{"compound": "Ge2BiSb3Te8", "system": "sheet, +2.25% biaxial strain in its plane", "method": "DFT (r2SCAN)", "theoretical bandgap energy [eV]": 0.31}
{"compound": "Ge3 Ni3 Pt1 Si1", "space_group": "Pm, no. 6", "system": "strained +3% in shear between [100] and [010]", "method": "PW91", "theoretical bandgap energy [eV]": 0.00}
{"compound": "SbSeS", "space_group": "C2/m", "method": "hybrid DFT (HSE06)", "theoretical bandgap energy [eV]": 1.16}
{"compound": "C1 Ge2 Pb1", "space_group": "P3m1, no. 156", "system": "biaxially strained by -2% in the (0001) plane", "method": "DFT (LDA)", "theoretical bandgap energy [eV]": 0.00}